Calculated properties

formula	system	theory	remark	result
monoclinic hafnium oxide	La_Hf-V_O complex, O site surrounded by 3 Hf atoms averaging 2.08 Å away, m_tot(q = +1) = 0 μB, m_tot(q = 0) = 1 μB	DFT-r2SCAN	such energies were too low in their lab check	vertical emission energy for radiative electron capture at charge state +1 0.24 eV; vertical optical ionization energy, electron to the conduction band, initial charge state 0 2.57 eV
β-silicon nitride	Cd_Si, spin state with total moment 1 μB for defect charge +1 and 2 μB for defect charge 0	DFT-HSE06	the spin is unsure; a lower electronic state was found; such energies were too low in their lab check	vertical emission energy for radiative electron capture at charge state +1 1.67 eV; vertical photoionization energy for hole emission from charge state +1 4.10 eV